Simulation summary

perovskite SrHfO₃ with 1 Zn_Hf and 2 Ta_Hf substitutions in 8 formula units, minimum-energy arrangement found, unstressed, SG P-1, axes of the pseudocubic cell labeled a ≤ b ≤ c, single domain, T = 0 K, fixed strain | LDA (remark: the same calculation in r2SCAN+rVV10 missed its lab check) | average total (electronic + ionic) dielectric constant: 32.3 | static εr (E ∥ a): 31.8 | zero-frequency dielectric constant for E ∥ b: 33.8 | zero-frequency relative permittivity for E ∥ c: 31.4
polar o-HfO₂ with 6.25% of the cations replaced by Tb and 1.56% of the O sites left vacant as compensation, σ = 0, single SQS configuration, Hf₃₀Tb₂O₆₃ | r²SCAN | mean static relative permittivity at constant strain: 21.9 | κ along the long axis a (static, fixed strain): 19.3 | static relative permittivity εr along the b axis at constant strain: 23.3 | polar-axis (c) static dielectric constant, strain-clamped: 23.0
ZrO₂:(Zn,Mo) in the polar Pca2₁ phase, on 6.25% and 6.25% of cation sites respectively, σ = 0, single SQS configuration, Zr₂₈Zn₂Mo₂O₆₄ | LDA | mean static relative permittivity at constant strain: 26.9 | κ along the long axis a (static, fixed strain): 22.7 | static relative permittivity εr along the b axis at constant strain: 29.2 | polar-axis (c) static dielectric constant, strain-clamped: 28.8
monoclinic P21/c ZrO₂ with 12.5% cation-site Ho doping and 3.12% of O sites vacant for charge compensation, σ = 0, single SQS configuration, Zr₂₈Ho₄O₆₂ | r²SCAN | mean static relative permittivity at constant strain: 19.8 | minimum principal value of the static relative permittivity tensor at fixed strain: 17.1 | middle principal static relative permittivity at fixed strain: 20.3 | largest principal static relative permittivity ε^S: 22.0
ZrO₂, tetragonal, S.G. P42/nmc, cation sites 6.25% Sr and 6.25% W, σ = 0, single SQS configuration, Zr₂₈Sr₂W₂O₆₄ | HSE (remark: the same calculation in r2SCAN+rVV10 missed its lab check; the tetragonal cell is distorted, and is tetragonal only on average) | mean static relative permittivity at constant strain: 43.8 | minimum principal value of the static relative permittivity tensor at fixed strain: 21.2 | middle principal static relative permittivity at fixed strain: 53.1 | largest principal static relative permittivity ε^S: 57.1
polar orthorhombic (Pca21) HfO2 with Ba on 6.25% of the cation sites and compensating vacancies on 3.12% of the O sites, (111) film at -2% biaxial strain, one quasi-random Hf30Ba2O62 cell | LDA (remark: not checked against measurements) | mean static relative permittivity at constant strain: 20.8 | static dielectric constant normal to the film at fixed strain: 22.9 | mean optical dielectric constant: 5.14 | κ along the long axis a (static, fixed strain): 19.0 | static relative permittivity εr along the b axis at constant strain: 20.7 | polar-axis (c) static dielectric constant, strain-clamped: 22.9
HfO₂:(Sr,Ta) in the polar Pca2₁ phase, on 6.25% and 12.5% of cation sites respectively, σ = 0, single SQS configuration, Hf₂₆Ta₄Sr₂O₆₄ | LDA | mean static relative permittivity at constant strain: 23.6 | κ along the long axis a (static, fixed strain): 20.5 | static relative permittivity εr along the b axis at constant strain: 27.1 | polar-axis (c) static dielectric constant, strain-clamped: 23.3
Hf₀.₅Zr₀.₅O₂ with the monoclinic P21/c structure and dual cation substitution by Mg (3.12%) and Ta (6.25%), σ = 0, single SQS configuration, Zr₁₅Hf₁₄Ta₂MgO₆₄ | r²SCAN | mean static relative permittivity at constant strain: 19.3 | minimum principal value of the static relative permittivity tensor at fixed strain: 15.8 | middle principal static relative permittivity at fixed strain: 20.1 | largest principal static relative permittivity ε^S: 22.0
polar o-ZrO₂ with 12.5% of the cations replaced by Sc and 3.12% of the O sites left vacant as compensation, (001) film, 0% biaxial strain, one Zr₂₈Sc₄O₆₂ SQS | r2SCAN+rVV10 (remark: not checked against measurements) | mean static relative permittivity at constant strain: 31.2 | static dielectric constant normal to the film at fixed strain: 45.3 | mean optical dielectric constant: 4.94 | κ along the long axis a (static, fixed strain): 21.3 | static relative permittivity εr along the b axis at constant strain: 26.9 | polar-axis (c) static dielectric constant, strain-clamped: 45.3
Bi–K co-substituted BaTiO₃ perovskite, 1 Bi + 1 K on Ba sites in a 8-f.u. cell, energetically preferred among the configurations studied, no residual stress, space group No. 8 (Cm), a ≤ b ≤ c (pseudocubic), monodomain at 0 K with strain held fixed | r2SCAN+rVV10 with PBEsol's Born charges and ε∞ (remark: this method missed its lab check; a very soft mode makes the permittivity uncertain along one axis; functionals give different space groups; the cell is polar, so this may be a frozen ferroelectric's response) | average total (electronic + ionic) dielectric constant: 336 | static εr (E ∥ a): 494 | zero-frequency dielectric constant for E ∥ b: 494 | zero-frequency relative permittivity for E ∥ c: 20.1
Hf₀.₅Zr₀.₅O₂, tetragonal, S.G. P42/nmc, cation sites 3.12% Ba and 6.25% Ta, σ = 0, single SQS configuration, Zr₁₅Hf₁₄Ta₂BaO₆₄ | LDA (remark: the same calculation in r2SCAN+rVV10 missed its lab check; the tetragonal cell is distorted, and is tetragonal only on average) | mean static relative permittivity at constant strain: 38.0 | minimum principal value of the static relative permittivity tensor at fixed strain: 25.8 | middle principal static relative permittivity at fixed strain: 35.6 | largest principal static relative permittivity ε^S: 52.7
tetragonal (P42/nmc) Hf0.25Zr0.75O2 with La on 6.25% of the cation sites and compensating vacancies on 1.56% of the O sites, stress-free, one quasi-random Zr23Hf7La2O63 cell | GGA-PBEsol (remark: the same calculation in r2SCAN+rVV10 missed its lab check) | mean static relative permittivity at constant strain: 66.9 | minimum principal value of the static relative permittivity tensor at fixed strain: 22.6 | middle principal static relative permittivity at fixed strain: 61.2 | largest principal static relative permittivity ε^S: 116.7
SrO in the rock-salt structure with Mg occupying 4 of the 16 Sr sites in the cell, single stress-free SQS, space group P1, pseudocubic axes a ≤ b ≤ c, single-domain response at 0 K and constant strain | r2SCAN+rVV10 with PBEsol's Born charges and ε∞ (remark: this method missed its lab check) | average total (electronic + ionic) dielectric constant: 19.4 | static εr (E ∥ a): 23.5 | zero-frequency dielectric constant for E ∥ b: 16.6 | zero-frequency relative permittivity for E ∥ c: 18.1
monoclinic (P21/c) ZrO2 with Sc on 6.25% of the cation sites and H on 3.12% of the anion sites, stress-free, one quasi-random Zr30Sc2O62H2 cell | r²SCAN | mean static relative permittivity at constant strain: 19.5 | minimum principal value of the static relative permittivity tensor at fixed strain: 16.4 | middle principal static relative permittivity at fixed strain: 20.4 | largest principal static relative permittivity ε^S: 21.6
tetragonal (P42/nmc) Hf0.25Zr0.75O2 with Ti on 3.12% of the cation sites, stress-free, one quasi-random Zr24Hf7TiO64 cell | HSE (remark: the same calculation in r2SCAN+rVV10 missed its lab check) | mean static relative permittivity at constant strain: 55.1 | minimum principal value of the static relative permittivity tensor at fixed strain: 18.5 | middle principal static relative permittivity at fixed strain: 71.9 | largest principal static relative permittivity ε^S: 75.0
rutile TiO₂ with 2 W_Ti + 1 V_Ti per 16 f.u., lowest arrangement found, stress-free, space group Fmmm, the ideal rutile cell's axes a ≤ b, single domain at 0 K and fixed strain | r2SCAN+rVV10 with PBEsol's Born charges and ε∞ (remark: this method missed its lab check; functionals disagree on whether it's polar; undoped rutile TiO2 comes out much too soft) | average total (electronic + ionic) dielectric constant: 258 | static εr (E ∥ a): 192 | zero-frequency dielectric constant for E ∥ b: 192 | zero-frequency relative permittivity for E ∥ c: 391